{"compound": "Cr1 Mg2 Zr1", "space_group": "P4/nmm", "system": "treated as non-magnetic", "method": "r2SCAN", "volume per atom [Å^3/atom]": 19.3}
{"compound": "Co2 Ge1 O6 Sr1", "space_group": "Ama2", "method": "r²SCAN+U", "ΔH_f [eV per atom]": -1.93}
{"compound": "CsTiTe2", "space_group": "R-3m", "method": "r2SCAN", "maximum on-site magnetic moment [Bohr magnetons]": 0.91, "saturation magnetisation μ_0M_s [T]": 0.00, "energy of the lowest non-ferromagnetic order relative to the ferromagnetic state [meV per magnetic atom]": -2}
{"compound": "Ag2 P2 Th1", "space_group": "P-3m1", "method": "r2SCAN", "ΔH_f [eV per atom]": -0.77}
{"compound": "rhombohedral BiAlO3", "space_group": "R3c", "method": "HSE06", "computed smallest direct gap [eV]": 4.01}
{"compound": "Ba1 S3 Zn2", "space_group": "Cmc2_1", "method": "r2SCAN", "ΔH_f [eV per atom]": -1.41}
{"compound": "SrNbVO6", "space_group": "P4/mmm", "method": "r2SCAN", "computed smallest direct gap [eV]": 0.62}
{"compound": "Co2 Nb1 Te6", "space_group": "C2/m", "method": "r²SCAN+rVV10", "exfoliation energy (E_exf) [meV/Å^2]": 25.4}
{"compound": "Ge2 Ni1 O5", "space_group": "P-1", "method": "r²SCAN+U", "D_calc [g/cm^3]": 5.86, "energy relative to competing phases [meV per atom]": 55}
{"compound": "Cu1 Ni1 V2", "space_group": "Pm", "method": "r2SCAN", "net magnetization [μ_B/atom]": 0.02}
{"compound": "Bi2 Ge2 S5", "space_group": "P2_1/m", "method": "r²SCAN+rVV10", "computed bandgap energy [eV]": 1.17}
{"compound": "Mo1 O6 Sb1 Sc1", "space_group": "P-1", "method": "r2SCAN", "net magnetization [μ_B/atom]": 0.00}